At the PET-OMat-S (machine-learned potential) level, SnPb2STeSe [C2] (remark: doubtful: the cell and its end members may not have kept one structure) shows a Pb2SnSSe2–Pb2SnSTe2 mixing energy (Imm2 endmembers as reference) of 11.15 meV per atom.